Calculated properties

Mg2CdZn2O5 in R3m, neutral Cd-on-Zn antisite (site 1 of 2), 30-atom cell by PBE → average outward breathing displacement of the defect's nearest neighbours 0.177 Å, maximum host-atom displacement 0.184 Å
KHg2 in Imma, neutral Hg vacancy, 24-atom cell by r2SCAN → average outward breathing displacement of the defect's nearest neighbours -0.008 Å, maximum host-atom displacement 0.096 Å